Simulation summary

r2SCAN meta-GGA gives the Fe-Ga compound FeGa (R3̄m) a shear modulus of 53 GPa and a Young's modulus of elasticity of 140 GPa.
r2SCAN meta-GGA predicts that La₇Al₄Ge₆ (lanthanum aluminum germanide) (Cmmm) has a maximum local magnetic moment of 0.19 Bohr magnetons, a magnetic polarization J of 0.00 T, an absolute spin polarisation at the Fermi level of 0.00 % and an energy gain of the FM state over the most stable alternative spin configuration of -9 meV per magnetic atom.